{"compound": "brownmillerite Al2Ca2O5", "system": "Cd_Al (4-fold site), 1 out of 8", "method": "DFT-r2SCAN", "remark": "doubtful: the moment doesn't fit the electron count, so bands are partly filled on this k-mesh", "total magnetization of the cell [μ_B]": 0.778, "max. atomic spin moment ms [μ_B]": 0.143}